Computed values

Within HSE06, Co2O2(SO4)·3H2O in Cc is found to have an average volume per atom of 8 Å^3/atom. Cs2BaSnTe4 in I-42m was studied in HSE06, where its theoretical E$_g$^dir equals 2.05 eV. Within r2SCAN, ZrO$_2$ (zirconium oxide) in I4$_1$/acd, No. 142 is found to have a formation enthalpy of -3.7 eV per atom. In the lab, ZrO2 (phase not stated) shows a formation enthalpy of -1095 kJ/mol (298 K). Within r2SCAN, Nb$_2$Mo$_2$Fe$_3$ in P6/mmm, No. 191 is found to have a total magnetic moment per atom of 0.0 μB per atom. NaLi2MoF6 in R3 (gap: HSE06, wavelength: 589, thickness: 500) was studied in r²SCAN+U, where its theoretical Kane energy parameter of the lowest vertical band-to-band transition equals 0.02 eV. Within G0W0@r²SCAN, K$_2$NaBF$_6$ in Fm-3m, No. 225 is found to have a lowest direct r2SCAN+G0W0 bandgap of 12.03 eV and an energy difference between the lowest direct and fundamental quasiparticle gaps (G₀W₀, r²SCAN starting point) of 0.00 eV. Within r2SCAN, CsMo$_2$Cl$_7$ in P2$_1$/m, No. 11 is found to have an average volume per atom of 29 Å^3/atom. Within r²SCAN+rVV10, C$_2$SCl$_4$ in C2, No. 5 is found to have a crystallographic density D$_x$ of 2.18 g/cm3, an energy above the lowest-energy combination of other phases of 195 meV atom⁻¹ and an energy of cohesion of 3.45 eV per atom. Al$_4$V$_2$O$_{11}$ in P321, No. 150 was studied in r²SCAN+rVV10, where its compression modulus equals 76 GPa. Within vdW-DF3-opt2, ScSiTe$_3$ in R-3, No. 148 is found to have a crystallographic density D$_x$ of 5.07 g/cm3 and an energy above the lowest-energy combination of other phases of -41 meV atom⁻¹. AuBF4 in Ccc2 was studied in r2SCAN, where its average volume per atom equals 17 Å^3/atom. NaLi$_5$F$_6$ in P-3m1, No. 164 was studied in r2SCAN, where its average volume per atom equals 9 Å^3/atom. Within r2SCAN, Co2VGe in Fm-3m is found to have a total magnetic moment per atom of 0.8 μB per atom. Within DD-RSH-CAM with spin-orbit coupling, KTl3Cl4 in Im-3m is found to have a theoretical energy band gap of 3.0 eV. HfZrTi$_4$ in P6mm, No. 183 was studied in r2SCAN, where its average volume per atom equals 19 Å^3/atom. SiC$_2$F$_5$ in P-1, No. 2 was studied in r²SCAN+rVV10, where its formation enthalpy equals -2.4 eV per atom. Li3YBr6 in C2/c was studied in r²SCAN+rVV10, where its crystallographic density D$_x$ equals 3.84 g/cm3, its energy above the lowest-energy combination of other phases equals 5 meV atom⁻¹ and its energy of cohesion equals 3.70 eV per atom. Ca$_2$NF (calcium nitride fluoride) in Fd-3m, No. 227 was studied in r2SCAN, where its crystallographic density D$_x$ equals 3.07 g/cm3, its energy above the lowest-energy combination of other phases equals -68 meV atom⁻¹ and its energy of cohesion equals 4.72 eV per atom. Within r2SCAN, Sr$_2$CaAs$_2$ in P2$_1$/m, No. 11 is found to have a crystallographic density D$_x$ of 3.75 g/cm3, an energy above the lowest-energy combination of other phases of 17 meV atom⁻¹ and an energy of cohesion of 3.64 eV per atom. Within r2SCAN, KPdCrF$_6$ in F-43m, No. 216 is found to have a formation enthalpy of -2.5 eV per atom. NpPd$_2$Ge$_2$ in I4/mmm, No. 139 was studied in r2SCAN, where its maximum atomic magnetic moment μ$_{max}$ equals 3.84 μ_B, its volume magnetization μ$_{0M}$ equals 0.00 T, its unsigned degree of spin polarisation at E$_F$ equals 0.0 % and its energy of the lowest non-ferromagnetic order relative to the ferromagnetic state equals -18 meV per magnetic atom. CaLa2TiO6 in P21/c was studied in r2SCAN, where its average volume per atom equals 14 Å^3/atom. Rb$_2$SiOS$_2$ in C2/m, No. 12 was studied in HSEsol, where its theoretical E$_g$^dir equals 4.50 eV, its crystallographic density D$_x$ equals 2.88 g/cm3 and its energy above the lowest-energy combination of other phases equals 44 meV atom⁻¹. MgSeO3·H2O in P1 was studied in r²SCAN+U, where its total magnetic moment per atom equals 0.0 μB per atom.